First-principles data

crystal, system, theory, remark, binding energy relative to the free atom (positive = bound) [eV]
a single Nb adatom on bare InP(110), including any reaction with the surface, GGA-PBEsol, "the same calculation in r2SCAN+rVV10 missed its lab check; may include a change of the surface itself; an atom lies within the surface; it reacts with the surface, and a lower structure may well be missing; the program warned about an electronic state", 6.48